{"formula": "FeRh2Sc3", "sg": "P4/mmm", "xc": "PBEsol+SOC", "computed band gap [eV]": 0.00}
{"formula": "AsCdPSn", "sg": "R3m", "xc": "MACE-MPA-0 (machine-learned potential)", "formation energy [eV per atom]": -0.11}
{"formula": "CsZnTlH4", "sg": "I4mm", "xc": "HSE06", "lowest optical phonon at the zone centre (negative if imaginary) [cm⁻¹]": -445.0}
{"formula": "Hf2Mo3Nb6Zr", "sg": "Cmmm", "xc": "BEEF-vdW", "volume [Å³ per atom]": 18.6}